Computed values

| crystal | case | theory | remark | result |
|---|---|---|---|---|
| gas-phase reaction NiBr → Ni + Br | - | ωB97M(2)//PBE0-D3(BJ) | a ground state's spin is unsure | bond dissociation enthalpy at 298 K 355.8 kJ/mol |
| amorphous SiO₂ with 4.1 OH/nm² | bis(ethylcyclopentadienyl)ruthenium adsorbed on a full inhibitor layer of 1,3-diisopropylimidazol-2-ylidene (bound by IiPr + H* → C9H17N2*; 0.7 per nm²), 1.45 nm² cell | transition-state theory on rev-vdW-DF2//r2SCAN+rVV10 | not checked against measurements; one patch of a glass that a learned potential made; the slab has a lower form; with estimated vibrations | Arrhenius E_des for intact molecular desorption at 250 °C 0.72 eV; common logarithm of k_des in s⁻¹ for the molecularly adsorbed species leaving intact at 150 °C 9.7; common logarithm of k_des in s⁻¹ for the molecularly adsorbed species leaving intact at 250 °C 11.3; common logarithm of k_des in s⁻¹ for the molecularly adsorbed species leaving intact at 350 °C 12.4 |
| one chlorine atom introduced into the amorphous TaN structure | mean over cells, without zero-point energy | r2SCAN | not checked against measurements; a most stable site has a host atom moved to another place, and a lower one may have been missed; the glass itself settled at a site, which makes this unsure; a learned potential made the glass | energy of solution per solute atom at the most favorable site with respect to gas-phase Cl₂ -0.73 eV |
| reactant complex (RC) for the ligand-exchange reaction TaI₅ + AlH(CH₃)₂ → TaHI₄ + Al(CH₃)₂I in the gas phase | singlet | ωB97M-V//ωB97X-D3(BJ) | not checked against measurements | relative enthalpy at 298 K (vs. separated reactants) -32.2 kJ/mol |